DFT results

PF3* on CsCl-structured RuSi(110), Ru/Si-terminated, precovered with 12.3 Si nm⁻², slab area 0.97 × 10⁻¹⁴ cm² per cell by rev-vdW-DF2 => minimum bond length from adsorbed-species phosphorus to surface silicon 2.27 angstrom, max. F-P bond length (adsorbate) 1.72 angstrom